| crystal | space group | system | method | softest optical mode frequency at q = 0 (negative if unstable) [cm⁻¹] |
|---|---|---|---|---|
| FrPtF6 | R-3m | +1% biaxial strain in the (0001) plane | DFT-r2SCAN | 43.22 |
| CaLaRu$_{2}$Sn$_{2}$ | No. 99 | under biaxial strain of +1.5% in the (001) plane | DFT-HSE06 | 81.54 |
| ordered InP$_{0.5}$As$_{0.25}$Sb$_{0.25}$ | No. 82 | - | GFN1-xTB (tight binding) | 10.03 |
| ScInO3 | P63/mmc | - | DFT-PBEsol | -145.4 |